First-principles data

MgTeF6 (R-3) was studied in DFT-r2SCAN, where its crystallographic density Dx equals 3.86 g cm⁻³, its energy relative to competing phases equals 101 meV per atom and its atomization energy per atom equals 3.89 eV/atom.

Within DFT-r2SCAN, Sc4FeAl3 (P4/mmm) is found to have a crystallographic density Dx of 3.54 g cm⁻³, an energy relative to competing phases of 35 meV per atom, an atomization energy per atom of 4.31 eV/atom and a DOS(EF) of 0.55 per eV per atom.

CaTi3Bi4 (Fmmm) was studied in DFT-r2SCAN, where its crystallographic density Dx equals 8.68 g cm⁻³, its energy relative to competing phases equals -51 meV per atom, its atomization energy per atom equals 3.61 eV/atom and its DOS(EF) equals 0.34 per eV per atom.

Within r²SCAN+U+rVV10, PtVO4 (I41md) is found to have a crystallographic density Dx of 8.34 g cm⁻³ and an energy relative to competing phases of -24 meV per atom.

Within DFT-r2SCAN, Ti4ZnSi7 (I-4m2) is found to have a crystallographic density Dx of 4.38 g cm⁻³, an energy relative to competing phases of 33 meV per atom, an atomization energy per atom of 4.92 eV/atom and a DOS(EF) of 0.37 per eV per atom.

AlSiO3(OH) phase Egg was studied in r²SCAN+rVV10, where its crystallographic density Dx equals 3.75 g cm⁻³, its energy relative to competing phases equals 44 meV per atom and its atomization energy per atom equals 5.91 eV/atom. Experimentally, it has a density of 3.84 g/cm³ (phase Egg).

TaNbO4 (C2/m) was studied in DFT-r2SCAN, where its crystallographic density Dx equals 6.90 g cm⁻³, its energy relative to competing phases equals 58 meV per atom and its atomization energy per atom equals 7.11 eV/atom.

Within r²SCAN+rVV10, CuNbF6 (P42/mcm) is found to have a crystallographic density Dx of 4.64 g cm⁻³, an energy relative to competing phases of 58 meV per atom and an atomization energy per atom of 4.84 eV/atom.

NbRh6Be5 (Immm) was studied in DFT-r2SCAN, where its crystallographic density Dx equals 9.00 g cm⁻³, its energy relative to competing phases equals 1 meV per atom, its atomization energy per atom equals 5.47 eV/atom and its DOS(EF) equals 0.23 per eV per atom.

La2B4O9 (P-1) was studied in DFT-r2SCAN, where its crystallographic density Dx equals 4.98 g cm⁻³, its energy relative to competing phases equals 5 meV per atom and its atomization energy per atom equals 6.98 eV/atom.

Within DFT-r2SCAN, Sc5GeS4 (I4/m) is found to have a crystallographic density Dx of 3.85 g cm⁻³, an energy relative to competing phases of 5 meV per atom, an atomization energy per atom of 5.49 eV/atom and a DOS(EF) of 0.41 per eV per atom.

SmGa2 (P6/mmm) was studied in DFT-r2SCAN, where its crystallographic density Dx equals 7.39 g cm⁻³, its energy relative to competing phases equals -69 meV per atom and its DOS(EF) equals 0.38 per eV per atom.

zinc blende cobaltous oxide (F-43m) was studied in DFT-r2SCAN, where its crystallographic density Dx equals 5.44 g cm⁻³, its energy relative to competing phases equals 65 meV per atom and its atomization energy per atom equals 4.88 eV/atom. In the lab, CoO (Fm-3m) shows a cohesive energy of 911.8 kJ/mol (standard enthalpy of atomisation at 298 K). In the lab, CoO (phase not stated) shows a density of 6.45 g/cm³ (cubic).

Within DFT-r2SCAN, CuAl8 (I4/mmm) is found to have a crystallographic density Dx of 3.36 g cm⁻³, an energy relative to competing phases of 54 meV per atom, an atomization energy per atom of 3.64 eV/atom and a DOS(EF) of 0.34 per eV per atom.

Within r²SCAN+U, CsBa2Cr2F11 (I4/mmm) is found to have a crystallographic density Dx of 4.34 g cm⁻³ and an energy relative to competing phases of -5 meV per atom.

Within DFT-r2SCAN, ZrCrSi (Pnma) is found to have a crystallographic density Dx of 5.77 g cm⁻³, an energy relative to competing phases of 25 meV per atom, an atomization energy per atom of 5.25 eV/atom and a DOS(EF) of 0.58 per eV per atom.

GaRuO4 (P2/c) was studied in DFT-r2SCAN, where its crystallographic density Dx equals 6.39 g cm⁻³, its energy relative to competing phases equals 20 meV per atom and its atomization energy per atom equals 4.87 eV/atom.

ScMn2Ga5 (I4/mmm) was studied in DFT-r2SCAN, where its crystallographic density Dx equals 6.73 g cm⁻³, its energy relative to competing phases equals 6 meV per atom, its atomization energy per atom equals 3.45 eV/atom and its DOS(EF) equals 0.30 per eV per atom.

Within DFT-r2SCAN, Ba2CaRh (Immm) is found to have a crystallographic density Dx of 4.00 g cm⁻³, an energy relative to competing phases of 18 meV per atom, an atomization energy per atom of 3.14 eV/atom and a DOS(EF) of 0.71 per eV per atom.

Within r²SCAN+U, Mn5Ti(PO4)6 (P21) is found to have a crystallographic density Dx of 3.51 g cm⁻³ and an energy relative to competing phases of 25 meV per atom.

Ag2SnF7 (C2/c) was studied in r²SCAN+rVV10, where its crystallographic density Dx equals 4.63 g cm⁻³, its energy relative to competing phases equals 52 meV per atom and its atomization energy per atom equals 3.57 eV/atom.

Li2SrSiTe4 (I-42m) was studied in DFT-r2SCAN, where its crystallographic density Dx equals 4.39 g cm⁻³, its energy relative to competing phases equals -4 meV per atom and its atomization energy per atom equals 3.34 eV/atom.

Fe6Al2B (P-62m) was studied in DFT-r2SCAN, where its crystallographic density Dx equals 6.40 g cm⁻³, its energy relative to competing phases equals 64 meV per atom, its atomization energy per atom equals 4.76 eV/atom and its DOS(EF) equals 0.60 per eV per atom.

Within r²SCAN+rVV10, RbSeS4 (P-1) is found to have a crystallographic density Dx of 2.91 g cm⁻³, an energy relative to competing phases of 53 meV per atom and an atomization energy per atom of 3.02 eV/atom.